DFT results

- BiMnVO5 in P-1: r2SCAN+U formation energy per atom -2.04 eV atom⁻¹
- Ag4AlY in No. 216: DFT-r2SCAN formation energy per atom -0.15 eV atom⁻¹